{"formula": "amorphous-phase Al2O3, θ(F) = 7.2 nm⁻²", "case": "reaction Al(PMe3)* + PMe3(g) → Al(PMe3)2* at a top Al atom (originally bonded to 2 O and 2 F), lateral cell area of 1.11 nm²", "xc": "RPBE//r2SCAN+rVV10", "remark": "not checked against measurements; a state may be metastable; crowded by its periodic images; one patch of a glass that a learned potential made; the surface is metastable, as it has a lower form", "reaction energy ΔE for taking up the ligand [eV]": 0.74}
{"formula": "α-AlF3(01-12) (CN = 5 site)", "case": "reaction Al* + F* + Zn(C2H5)2(g) → Al(C2H5)* + ZnF(C2H5)(g) at a top Al atom (originally bonded to 5 F), lateral cell area of 1.92 nm²", "xc": "rev-vdW-DF2//r2SCAN+rVV10", "remark": "not checked against measurements; a state may be metastable", "reaction energy ΔE for taking up the ligand [eV]": 1.26}
{"formula": "fluorinated monoclinic HfO2(-111), with 18.3 F per nm²", "case": "reaction Hf* + NH3(g) → Hf(NH3)* at a top Hf atom (originally bonded to already come out onto the surface, 6.3 Å from its site, and has 6 F), in a rebuilt form of the surface, 1.31 nm² cell", "xc": "ωB97M-V//r2SCAN+rVV10", "remark": "not checked against measurements; the surface has many rebuilt forms, and lower ones may exist; the surface is metastable, as it has a lower form", "reaction energy ΔE for taking up the ligand [eV]": -1.59}